Computed values

compound  case  method  remark  result
freestanding HfO2 thin film with (111) orientation and 5 cation layers derived from the R3 bulk structure  indexed on a 5.1 × 5.1 × 5.1 Å cell, with 4 H2O taken up on each face per 44 Å² cell, faces named by its polarization as cut  r2SCAN+rVV10  not checked against measurements; the film left that phase as it relaxed, and what it became depends on the search  average bond length of 3-fold coordinated O at the positive polar surface 2.08 Å; mean net Bader charge of O coordinated to 3 metal atoms at the positive polar face -1.30 e; average bond length of 4-fold coordinated O at the positive polar surface 2.22 Å; mean net Bader charge of O coordinated to 4 metal atoms at the positive polar face -1.35 e; d_avg(OH–cation) for 1-coordinate OH at the positive polar surface 2.06 Å; avg. Bader partial charge of OH (bound to 1 cation, positive polar surface) -0.68 e
freestanding (101)-oriented Hf0.5Zr0.5O2 thin film 8 cation layers thick, cut from the ferroelectric orthorhombic Pca2_1 phase  polar axis c, Hf and Zr in alternate planes, with 1 H2O taken up on each face per 37 Å² cell  r2SCAN+rVV10  not checked against measurements; it may have no barrier to the lower form; only metastable  average bond length of 3-fold coordinated O at the negative polar surface 2.10 Å; ⟨q_Bader⟩ of O bound to 3 cations at the P− face -1.31 e; d_avg(OH–cation) for 1-coordinate OH at the negative polar surface 1.95 Å; average QTAIM charge of OH with 1 cation neighbor at the surface with negative polarization charge -0.63 e